DFT results

We ran RPBE on rescaled r²SCAN geometries on a free-standing 1.07 nm diameter [0001] nanowire of Ti (P63/mmc) (24 atoms per repeat) (remark: not checked against measurements) and found that its per-atom excess energy E_exc vs. bulk (0 K) is 0.760 eV per atom and its surface excess energy based on nominal area at 0 K is 1.84 J/m^2.
We ran r²SCAN+rVV10 on the band of the Si-N stretch of NH2 bonded to Hf and Si (the lower in wavenumber of 2 such; 2 modes per cell) at the reacting site before the step N-HfCl2(NH2)* + NH3 → N-HfCl(NH2)2* + HCl (earlier: HfCl4 binds at N-H and loses Cl as HCl, then NH3 replaces the grafted group's Cl with NH2, releasing HCl) on β-Si3N4(0001) with 6.0 NH2/nm² and 6.0 NH/nm² (1.5 nm² cell) (remark: less sure, as it couples to atoms that were held) and found that its relative contribution of the named vibration to the band is 73 %.
We ran HSE06-D3(BJ)//r²SCAN+rVV10 on the reaction O-H* + GaMe3 → O-GaMe2* + CH4 (first ligand exchange) on hydroxylated wurtzite ZnO(10-10), with 3.0 terminal OH, 3.0 bridging OH and 3.0 H2O per nm² (1.34 nm² cell) (remark: not checked against measurements) and found that its reactant adsorption energy (negative if bound) is -0.99 eV, its overall reaction energy, from separated reactants to separated products is -2.08 eV, its ΔE_rxn from the separated reactants to the adsorbed products, prior to desorption is -2.30 eV and its product desorption energy is 0.23 eV.
We ran TASK on Mg_Al near the a-Al2O3/a-InGa3Zn2O8 interface (0.0 Å into the amorphous InGa3Zn2O8 from interface 1, at a site bonded to 5 O) (remark: one site in one model; one charge is only metastable; the glass itself may hold the carrier; the same calculation in HSE06 missed its lab check) and found that its (0/-1) charge transition level above the a-InGa3Zn2O8 VBM is -0.22 eV.
We ran r²SCAN on a Zn atom (bonded to 4 O; 3.89 Å from the defect) at interstitial H (charge -1; as H on metal; nearest metals Zn at 1.7 Å, Ga at 1.9 Å, Zn at 2.4 Å, Ga at 2.5 Å and In at 3.4 Å) in amorphous In-Ga-Zn oxide (In:Ga:Zn = 1:2:1) (remark: such values missed their lab check; a learned potential made the glass; usually not the lowest form at this charge) and found that its ⁶⁷Zn NQCC (C_Q) is 18.1 MHz and its electric field gradient asymmetry parameter is 0.80.
We ran LAK on r²SCAN geometries on an O atom (bonded to 3 In and 1 Zn; 3.70 Å from the defect) at an O vacancy (charge +2; the missing O was bonded to 3 In and 1 Zn; nearest metals In at 2.0 Å, Zn at 2.4 Å, In at 2.5 Å, In at 2.6 Å and Zn at 3.2 Å) in amorphous In-Zn oxide (In:Zn = 2:1) (remark: such values missed their lab check; a learned potential made the glass; the sign means little, as η is near 1) and found that its ¹⁷O quadrupole coupling C_Q (eQV_zz/h) is -1.75 MHz.
We ran LDA on r²SCAN+rVV10 geometries on a substrate-free ZrO2 film 6 cation layers thick, cut parallel to the (101) plane of the tetragonal P42/nmc crystal (indexed on a 3.6 × 3.6 × 5.2 Å cell, bare, doped with 2 Ga for Zr and 1 O vacancy per 45 Å² cell, dopants in the second cation layer) (remark: not checked against measurements) and found that its Ga solution energy with β-Ga2O3 as the Ga source and monoclinic ZrO2 as the sink is 0.624 eV per Ga and its vacuum-level step change ΔΔE_vac (doped minus undoped, dopant side minus opposite side) is -0.20 eV.
When a 2-atom Co cluster on the bare AlN(10-10) surface (lowest form found, unreacted with the surface) is calculated with rev-vdW-DF2 (remark: the same calculation in r2SCAN+rVV10 missed its lab check), the per-atom dissociation energy of the supported cluster into isolated adatoms is 0.44 eV, the dissociation energy for loss of one atom as an isolated adatom is 0.88 eV, the energy per metal atom referenced to the bulk phase of the metal is 1.92 eV and the per-atom atomization energy of the supported cluster, to free atoms and the bare surface is 3.25 eV.
When a free-standing 1.35 nm diameter [2-1-10] nanowire of Al3Ir (P63/mmc) (40 atoms per repeat, as Al30Ir10) is calculated with PBEsol on rescaled r²SCAN geometries (remark: this method missed its lab check on elements' work functions), the work function is 4.44 eV.
We ran LC-ωPBE-D3(BJ)/SMD//B3LYP-D4 on the aqueous cleavage of the Si-Ge bond of Si(OH)-Ge at a corner of a ten-atom cage cut from silicon and capped with H, as on a (111) face, with Si elsewhere (a cluster model of SiGe) by OH⁻ (3 further explicit waters, etchant at 1 mol/L, direct path with no adduct) (remark: this method missed its lab check) and found that its Gibbs free energy of the reactant complex relative to the separated reactants at 25 °C is -13.7 kJ/mol, its TS1 Gibbs energy at 25 °C referenced to the separated reactants (silicon–oxygen bond formation, silicon–germanium bond cleavage and hydrogen transfer) is 51.5 kJ/mol, its intermediate free energy referenced to the free reactants (bond broken, entering group bonded to the centre, 25 °C) is 7.0 kJ/mol, its Gibbs free energy of the second transition state (H transfer) relative to the separated reactants at 25 °C is 24.3 kJ/mol and its free energy of the product complex with respect to the isolated reactants at 25 °C is -52.6 kJ/mol.
When an extra nickel atom in compacted amorphous SiO2 (charge +1, Fermi level at mid-gap, mean over cells' lowest sites) is calculated with r²SCAN+rVV10 on r²SCAN geometries (remark: not checked against measurements; the glass is a bond-switching model), the incorporation energy with respect to bulk Ni is 2.31 eV and the incorporation energy relative to an isolated Ni atom is -2.54 eV.
When WCl5 on the fluorinated rutile TiO2(110) surface carrying 5.2 terminal and 5.2 bridging F atoms per nm² (coverage 0.87 per nm², intact) is calculated with r²SCAN+rVV10 (remark: a self-trapped state could be lower; the gap nearly closes, so it's sensitive to the cell and method; the surface is metastable, as it has a lower form), the closest bonding distance of adsorbate W to surface F is 2.01 Å and the largest change in tungsten-chlorine bond length on adsorption is 0.051 Å.
We ran RPBE//rev-vdW-DF2 on the reaction Hf(CH3O)(MeCp)2(CH3)* + H* → Hf(CH3O)(MeCp)2* + CH4* on Hf/N-terminated HfN(100) (remark: this method puts whole depositions too far uphill) and found that its reaction energy at infinite separation of the adsorbed species is 0.01 eV.
We ran PBEsol on HSE06 geometries on Cl on O's site next to Ga on Zr's site in monoclinic ZrO2 (P21/c) (charge +1, spin 1/2, on the O site with 3 Zr at a mean 2.09 Å, about C1 symmetry, nucleus: O with 1 Ga at 2.07 Å and 3 Zr at 2.26 to 2.30 Å, 2.63 Å from the atom with the most spin) (remark: this charge is never the stable one) and found that its ¹⁷O A_iso is -0.74 MHz, its ¹⁷O anisotropic hfi parameter (A∥ − a)/2 is -4.87 MHz, its nuclear quadrupole coupling constant of ¹⁷O is -2.28 MHz and its Voronoi spin population of the atom is 0.029 electrons.
When Rh(CH2CHCHCH2)Cp adsorbed on Rh(211) precovered with 7.9 O per nm² (1.78 nm² cell) is calculated with rev-vdW-DF2, the shortest bond between an Rh atom of the adsorbate and an Rh atom of the surface is 2.59 Å, the shortest interfacial C–Rh bond, adsorbate C to surface Rh is 2.14 Å, the max. C-C bond length (adsorbate) is 1.49 Å and the longest rhodium-carbon bond length in the adsorbate is 2.33 Å.
When a shorted capacitor of wurtzite Zn0.67Mg0.33O (0001) between Ru(0001) electrodes (8 cation planes thick, ordered alloy with zigzag chains of the rarer cation, hcp Ru strained to fit the film, abrupt single-domain model, planes counted from the interface that the polarization points away from) is calculated with r²SCAN+rVV10 (remark: not checked against measurements), the cation ⟨q_Bader⟩ in cation layer 7 is 1.40 e and the cation ⟨q_Bader⟩ in cation layer 8 is 1.23 e.
We ran r²SCAN+rVV10 on one Cl2 molecule in Si4O5N2 (amorphous) (at one cell's bottleneck, in a ring of 7 Si, 3 N and 4 O atoms, centred 2.13 Å from the nearest atom of the undisturbed glass, closest contact Cl to O 2.57 Å, at the transition state) (remark: a learned potential made the glass; for the intact gas, which may also react with the glass) and found that its total Bader charge of the molecule is -0.03 e, its molecular bond length is 1.952 Å, its maximum displacement d_max of any glass atom is 0.81 Å and its E_strain (glass) is 2.09 eV.
We ran r²SCAN molecular dynamics on the recoil ejection of Ga(OH) from the surface of GaN(0001), with OH on three in four of the top Ga atoms and H2O on the rest (kick along the outward normal to the group Ga(OH) as a whole, which has 3 Ga-N bonds to the surface and whose Ga lies 2.34 Å below the highest atom, 1.05 nm² cell at 0 K, one trajectory after a recoil of 11.01 eV) and found that its potential energy change at 11.8 fs is 1.47 eV, its potential energy change at 22.3 fs is 3.61 eV, its potential energy change at 37.3 fs is 6.54 eV, its potential energy change at 56.8 fs is 7.93 eV, its potential energy change at 82.3 fs is 8.44 eV and its potential energy change at 112.3 fs is 8.68 eV.
We ran r²SCAN on an O atom (bonded to 2 Ga and 1 Zn; 3.67 Å from the defect) at interstitial H (charge -1; as a hydroxyl; nearest metals Zn at 2.6 Å, Zn at 2.7 Å, Ga at 2.7 Å, In at 2.8 Å and Ga at 2.9 Å) in amorphous mixed oxide of indium, gallium and zinc in the atomic proportions 1:3:2 (remark: such values missed their lab check; a learned potential made the glass; metals trap two of the electrons, and in HSE06 such forms are almost never as stable as charge +1) and found that its ¹⁷O quadrupole coupling C_Q (eQV_zz/h) is 6.36 MHz and its electric field gradient asymmetry parameter is 0.49.
When interstitial C near the SiO2 interfaces with the +c and −c polar faces of 4H-SiC (interface model 3) (1.5 Å into the 4H-SiC from interface 1, the Si face, (0001), of 4H-SiC against SiO2, bonded to 2 C + 1 Si at charge +2, bonded to 1 C + 3 Si at charge -2) is calculated with TASK (remark: one site in one model; its depth differs with its charge; the same calculation in HSE06 missed its lab check), the effective U for charge state -1 is 0.59 eV.
We ran r²SCAN+rVV10 on the reaction Sn-O-H* + Sn(NMe2)4 → Sn-O-Sn(NMe2)3* + HNMe2 (next cycle's ligand exchange; following O-H* + SnCl4 → O-SnCl3* + HCl and then O-SnCl3* + H2O → O-SnCl2(OH)* + HCl and then O-SnCl2(OH)* + H2O → O-SnCl(OH)2* + HCl and then O-SnCl(OH)2* + H2O → O-Sn(OH)3* + HCl; the grafted Sn is bonded to one O and one OH of the surface) on α-cristobalite SiO2(101) with a single-silanol density of 4.9 nm⁻² (1.63 nm² cell) (remark: the starting surface has a lower form) and found that its calculated thin-slab band gap with surface states for the starting surface is 4.95 eV, its calculated thin-slab Eg at the TS including surface states is 2.96 eV and its calculated post-reaction bandgap of the thin slab with surface states included and any volatile product desorbed is 2.83 eV.
When a Ga atom (bonded to 5 O at 1.89 to 2.07 Å) in a-InGaO (In:Ga = 2:1) (defect-free, quenched sample 8) is calculated with LAK on r²SCAN geometries (remark: such values missed their lab check; a learned potential made the glass), the C_Q (e²qQ/h) of ⁷¹Ga is -10.6 MHz.
We ran PBEsol on the band of the Mo-O stretch of O bonded to Mo and two Ru (one mode per cell) at the reacting site after the step MoO2Cl2 → MoO2Cl* + Cl* on Ru(0001)-(2×2)-O (hcp hollow, 1/4 ML) (1.0 nm² cell) (remark: not checked against measurements; the product may have lower forms) and found that its integrated IR absorption intensity per cell, polarised along the surface normal is 2.1 km/mol.
When the complex formed by a nitrogen-for-oxygen substitution and a sulfur-for-oxygen substitution in β-gallium(III) oxide (charge +1, on the O site with 3 Ga at 1.84 to 1.94 Å, atom: Ga with 5 O at 1.88 to 2.19 Å and 1 S at 2.31 Å, 2.3 Å from the defect) is calculated with r²SCAN, the ground-state partial charge on gallium from Bader analysis is 1.90 e and the Δq_Bader(Ga) relative to the pristine bulk is -0.10 e.